* cleavage of chlorine from surface-bound TiCl4, with TiCl3 and Cl both staying adsorbed, on C54-TiSi2(111) terminated by silicon: RPBE//rev-vdW-DF2 (remark: the top lies below the separated reactants or products) energy of the activated complex relative to the reactant in the gas phase 0.63 eV
* the reaction CF3CHO* → CF3CO* + H* on Ir(111): optB88-vdW//rev-vdW-DF2 (remark: not checked against measurements) reaction energy E_rxn, non-interacting separate adsorbates -0.51 eV
* bond scission of adsorbed CH3C(CH3)(O)NC(CH3)N that gives CH3C(CH3)NC(CH3)N* and O* on copper (111): RPBE//rev-vdW-DF2 (remark: not checked against measurements) reaction energy E_rxn, non-interacting separate adsorbates -0.07 eV
* the second transition state in the aqueous cleavage of the Si-O bond of SiF3-OSi(NH2)3 (a cluster model of silicon oxynitride) by F⁻, 3 further explicit waters, etchant at 1 mol/L, associative path; at this point: Si-O forms: ωB97M-V/SMD//B3LYP-D4 Wiberg bond index of the Si–O bond to the leaving group 0.66, charge of the central Si in Knizia's intrinsic atomic orbital scheme 2.02 e, IAO-derived partial atomic charge on the O being displaced -1.02 e, Wiberg index of the developing Si···O bond 0.09
* amorphous InGaZnO_x (In/Ga/Zn molar ratio 1/3/6), Zn atom (neighbours O at 1.88, 1.93, 2.01 and 2.03 Å; nearest metal Zn at 3.03 Å; 2.42 Å from the defect) at interstitial H (charge +1; as a hydroxyl; nearest metals Ga at 2.4 Å, Zn at 2.4 Å, Zn at 2.6 Å, Ga at 3.2 Å and Zn at 3.4 Å): LAK on r2SCAN geometries (remark: such values missed their lab check; a learned potential made the glass) C_Q(⁶⁷Zn) -23.3 MHz, asymmetry ηQ of the quadrupole coupling tensor 0.70
* MoO2Cl2/bixbyite-Y2O3(111) (clean surface), non-dissociative adsorption, θ = 0.52 nm⁻²: RPBE-D3//r2SCAN+rVV10 (remark: not checked against measurements; partly dissociated, with a bond stretched by over 18%; at best metastable, as a reacted form is lower in r2SCAN+rVV10) adsorption energy (negative if bound) -2.88 eV
* amorphous indium-zinc oxide (1:2 In:Zn), O atom (bonded to 3 In and 1 Zn; 3.33 Å from the defect) at an O vacancy (charge +2; the missing O was bonded to 4 In; nearest metals In at 2.4 Å, In at 2.4 Å, In at 2.5 Å, In at 2.7 Å and Zn at 3.0 Å): LAK on r2SCAN geometries (remark: such values missed their lab check; a learned potential made the glass; the structure isn't a minimum in HSE06) nuclear quadrupole coupling constant C_Q of ¹⁷O 2.15 MHz
* gallium nitride, complex formed by the nitrogen vacancy and a scandium-for-gallium substitution (VN–ScGa), total spin moment of 1 μB in the 0 charge state and 2 μB in the -1 charge state: r2SCAN (remark: the spin is unsure; one charge would lose its carrier to a band) mass-weighted structural difference ΔQ = (Σ mi ΔR_i²)^½ between charge states 0 and -1 2.15 amu^½ Å, largest single-atom relaxation between charge states 0 and -1 0.12 Å